{"compound": "BaCaRe2H18", "space_group": "P-3m1", "system": "+3.6% uniaxial strain along [0001]", "method": "PET-OMat-S (machine-learned potential)", "strain energy [meV atom⁻¹]": 2.355, "σ_uniaxial (tensile > 0) [GPa]": 2.313}
{"compound": "Ge9Sn2Si", "space_group": "Cm, #8", "system": "uniaxial [001] strain of -0.75%", "method": "SevenNet-l3i5 (machine-learned potential)", "strain energy [meV atom⁻¹]": 0.270, "σ_uniaxial (tensile > 0) [GPa]": -0.463}
{"compound": "beta′-AgZn", "space_group": "Pm-3m, #221", "system": "uniaxial [110] strain of +0.75%", "method": "MACE-MPA-0 (machine-learned potential)", "strain energy [meV atom⁻¹]": 0.114, "σ_uniaxial (tensile > 0) [GPa]": 0.325}
{"compound": "Tl2Ga2SeTe3", "space_group": "Fmm2, #42", "system": "uniaxial [100] strain of -0.75%", "method": "PBEsol", "strain energy [meV atom⁻¹]": 0.350, "σ_uniaxial (tensile > 0) [GPa]": -0.487}